Crystal & Space group & Case & measured & Theory & Result \\
\hline
MnLaAs & - & (100)-oriented slab, ~8 Å thick, indexed on the ordered crystal's axes & - & PBEsol & a-axis lattice constant 3.998 Å; lattice parameter b 7.474 Å; average nearest-neighbor distance 2.521 Å; out-of-plane distance between the outermost atoms 6.238 Å \\
vanadium tetrafluoride (VF$_4$) & - & 2D sheet & - & LDA & a-axis lattice constant 4.765 Å; lattice parameter b 5.226 Å; out-of-plane distance between the outermost atoms 3.121 Å \\
Li$_4$Nb$_3$Ti & #166 & -1% biaxial strain in the (111) plane & - & PBEsol & a-axis lattice constant 8.666 Å; unit-cell parameter c 5.398 Å \\
MoRuK$_2$O$_6$ & #123 & - & - & PBE & a-axis lattice constant 3.932 Å; unit-cell parameter c 7.862 Å \\
GaAl4P5 & I-4 & Ge substituting for P (next to 4 Al), 1 in 15 & - & PBEsol & a-axis lattice constant 8.690 Å; unit-cell parameter c 5.459 Å; mean dopant-site bond length (CN = 4) 2.435 Å; change in cell volume per atom 1.032 % \\
Ba3ZrSn2O9 & P4/mmm & - & - & PBEsol & a-axis lattice constant 4.162 Å; unit-cell parameter c 12.41 Å \\
B$_4$N$_3$P & #8 & - & - & PBEsol & a-axis lattice constant 5.968 Å; lattice parameter b 2.571 Å; unit-cell parameter c 9.253 Å; ρ 2.722 g cm⁻³; average nearest-neighbor distance 1.521 Å; cell angle beta (conventional cell) 92.62 deg \\
lutetium fluoride (LuF$_3$) & #164 & substitutional strontium impurity at the lutetium site (SrLu), 1 out of 9 & - & PBE & a-axis lattice constant 3.910 Å; unit-cell parameter c 4.319 Å; mean dopant-site bond length (CN = 8) 2.450 Å; change in cell volume per atom 3.527 % \\
Cu$_4$SeTe$_3$ & #187 & substitutional phosphorus impurity at the tellurium site (PTe) (site 1 of 2), 1 out of 12 & - & PBEsol & a-axis lattice constant 4.067 Å; unit-cell parameter c 10.36 Å; mean dopant-site bond length (CN = 6) 2.464 Å; change in cell volume per atom -2.152 % \\
Ge3Sn & P-4m2 & Al substituting for Ge (next to 4 Ge), 4.17% Al & - & r2SCAN & a-axis lattice constant 4.170 Å; unit-cell parameter c 5.928 Å; mean dopant-site bond length (CN = 4) 2.496 Å; change in cell volume per atom 0.026 % \\
TiMoSi4 & F222 & - & - & PBEsol & a-axis lattice constant 4.658 Å; lattice parameter b 8.190 Å; unit-cell parameter c 8.527 Å; ρ 5.230 g cm⁻³; average nearest-neighbor distance 2.506 Å; shortest interatomic distance 2.486 Å \\
calcium nitride hydride (Ca$_2$NH) & #164 & - & - & PBEsol & a-axis lattice constant 3.465 Å; unit-cell parameter c 6.076 Å; ρ 2.501 g cm⁻³; average nearest-neighbor distance 2.445 Å; shortest interatomic distance 2.371 Å \\
selenium (Se) & #152 & substitutional arsenic impurity (AsSe), 1 out of 27 & - & PBE+D3(BJ) & a-axis lattice constant 4.036 Å; unit-cell parameter c 5.109 Å; mean dopant-site bond length (CN = 2) 2.475 Å; change in cell volume per atom -2.168 % \\
GaAlP2 & P-4m2 & Mg substituting for Ga, 1 in 8 & - & PBEsol & a-axis lattice constant 3.872 Å; unit-cell parameter c 5.470 Å; mean dopant-site bond length (CN = 4) 2.484 Å; change in cell volume per atom 1.080 % \\
Ga2AlSbAs2 & Cm & - & - & r2SCAN & a-axis lattice constant 13.66 Å; lattice parameter b 4.125 Å; unit-cell parameter c 5.825 Å; cell angle beta (conventional cell) 115.1 deg \\
Y2Si3N4O3 & P-421m & - & a = 7.597, c = 4.908 Å (melilite (akermanite type)) & PBEsol & a-axis lattice constant 7.580 Å; unit-cell parameter c 4.884 Å; ρ 4.332 g cm⁻³; average nearest-neighbor distance 1.796 Å; mean Y–neighbor distance (9 nearest neighbors) 2.537 Å \\
Zn$_2$GeSiN$_4$ & #7 & - & - & PBE & a-axis lattice constant 5.161 Å; lattice parameter b 5.395 Å; unit-cell parameter c 8.212 Å \\
PtIrSi$_2$ & #8 & - & - & PBEsol & a-axis lattice constant 10.85 Å; lattice parameter b 7.086 Å; unit-cell parameter c 8.091 Å \\
InCo$_6$ScN$_2$ & #123 & - & - & PBEsol & a-axis lattice constant 3.784 Å; unit-cell parameter c 7.583 Å \\
CrPCl & P3m1 & - & - & rev-vdW-DF2 & a-axis lattice constant 3.451 Å; unit-cell parameter c 5.504 Å; ρ 3.464 g cm⁻³; average nearest-neighbor distance 2.354 Å; average interlayer spacing 5.504 Å \\
MoWN$_2$ & #156 & - & - & PBE & a-axis lattice constant 2.861 Å; unit-cell parameter c 11.52 Å \\
In4Te3 & R-3m & As substituting for In (next to 6 Te), 1 in 16 & - & r2SCAN & a-axis lattice constant 4.377 Å; unit-cell parameter c 38.90 Å; mean dopant-site bond length (CN = 6) 3.129 Å; change in cell volume per atom 0.146 % \\
AlGaInAs$_3$ & #44 & - & - & PBE & a-axis lattice constant 4.158 Å; lattice parameter b 4.164 Å; unit-cell parameter c 17.68 Å; ρ 4.734 g cm⁻³; average nearest-neighbor distance 2.523 Å; shortest interatomic distance 2.493 Å \\
α-silicon nitride & #159 & - & a = 7.748, c = 5.618 Å (α, 298 K) & LDA & a-axis lattice constant 7.738 Å; unit-cell parameter c 5.608 Å \\